First-principles data

With HSE06-D3(BJ)//r²SCAN+rVV10, we obtain for the reaction O-H* + SiMe3Cl + NH3 → O-SiMe3* + NH3·HCl (first ligand exchange) on α-cristobalite SiO2(101) with 4.9 single silanols per nm² (1.63 nm² cell) (remark: r2SCAN+rVV10 missed its lab check on barriers; a higher saddle may lie on the way; the saddle covers only a later part of the step) an activation energy from the start of the reaction path of 1.17 eV, a ΔETS with reactants at infinite separation as reference of -0.54 eV and a reverse activation energy from the adsorbed products of 1.27 eV.